DFT results

We ran r2SCAN on Y-site Ta in HfY2N3 (I4/mmm) (1 in 10) and found that its substitution energy is 1.9 eV.
When Si-site Ga (site 4 of 8) in SnGeSi4 (Pm) (1 in 16) is calculated with mBEEF (remark: doubtful: it includes the strain energy of another functional's geometry), the substitution energy is 0.0 eV.
When Ge-site Ga (site 6 of 8) in SnGe8Si3 (P1) (1 in 16) is calculated with PET-OMAD-S (machine-learned potential), the substitution energy is 0.1 eV.
We ran optB88-vdW on Sr-site Ba in Mg4SrGe3 (P4/mmm) (1 in 4) (remark: doubtful: it includes the strain energy of another functional's geometry) and found that its substitution energy is -0.3 eV.
We ran MACE-MPA-0 (machine-learned potential) on Sb-site Bi in GaHf5Sb3 (P63/mcm) (1 in 12) and found that its substitution energy is 1.0 eV.
We ran MACE-MPA-0 (machine-learned potential) on Pt-site Zn in PtRu (P4/nmm) (1 in 16) and found that its substitution energy is -0.5 eV.
When Pt-site Co (12-fold site) in Pt3Ti5 (P-4m2) (1 in 12) is calculated with MACE-MPA-0 (machine-learned potential), the substitution energy is 1.6 eV.
When Si-site Re in davemaoite (monocalcium silicate) (Pm-3m) (1 in 8) is calculated with LDA, the substitution energy is 6.3 eV.
We ran PBEsol on Co-site Nb in C15 Co2Ta (Fd-3m) (1 in 16) and found that its substitution energy is 0.8 eV.
When Al-site In in Al4Ni3Pt (I4/mmm) (1 in 16) is calculated with PBEsol, the substitution energy is 1.5 eV.
We ran SOGGA11 on B substituting for Al in ZnAlSiN3 (P1) (1 in 6) (remark: doubtful: it includes the strain energy of another functional's geometry) and found that its substitution energy is 2.0 eV.
We ran PBEsol on C-site Cl (site 1 of 2) in Ti8C4N3O (R-3m) (1 in 8) and found that its substitution energy is 2.7 eV.
We ran r2SCAN on Si-site Ge (site 4 of 4) in NiPdHf2Si4 (Pm) (1 in 16) and found that its substitution energy is 0.1 eV.
We ran PBEsol on P-site Sb (next to 3 Mo and 3 Ta) in ordered Ta0.5Nb0.5Mo2P3 (P-6m2) (1 in 18) and found that its substitution energy is 2.7 eV.
When Ga-site Zn (5-fold site) in Ga3Fr2 (Fmmm) (1 in 18) is calculated with PBEsol, the substitution energy is 0.3 eV.
We ran OFR2 on Hf-site Zr in HfAt4 (P-1) (1 in 6) (remark: doubtful: it includes the strain energy of another functional's geometry) and found that its substitution energy is -0.2 eV.